Computed values

| Crystal | System | Theory | Remark | Result |
|---|---|---|---|---|
| (101)-oriented α-cristobalite SiO2 with 4.9 single surface silanol groups per square nanometer | etch step (*O)3SiH + H2O(g) → (*O)3Si(OH) + H2(g) (H2O replacing H), cell area 1.63 nm² | r2SCAN+rVV10 | - | highest occupied level of the slab (after the step, with any gaseous product gone, relative to vacuum) -8.31 eV; lowest unoccupied level of the slab (after the step, with any gaseous product gone, relative to vacuum) -1.59 eV; change in the cell's outward dipole (after the step, with any gaseous product gone, from the surface before the step) -0.15 e Å |
| unpassivated β-Si3N4 (0001) surface | etch step *Si + *NH2 + HF(g) → *Si-F + NH3(g) (HF turning NH2 into NH3; once the site has reacted with 2 HF), cell area 1.50 nm² | r2SCAN+rVV10 | the surface is metastable, as it has a lower form | highest occupied level of the slab (before the step, relative to vacuum) -6.11 eV; lowest unoccupied level of the slab (before the step, relative to vacuum) -3.56 eV |
| initially unpassivated, dimerized silicon (100) in the buckled p(2×2) structure, after adsorbing 8.5 fluorine atoms per nm² | 1.18 nm² supercell | HSE06//r2SCAN+rVV10 | a rebuilt layer, which a real surface needn't reach; r2SCAN+rVV10 missed its lab check on level shifts | highest occupied level of the slab (relative to vacuum) -7.08 eV; lowest unoccupied level of the slab (relative to vacuum) -5.40 eV |